Calculated properties

Within r2SCAN+rVV10, LiVN2 (Fdd2) is found to have a volume of 8.8 Å³ per atom.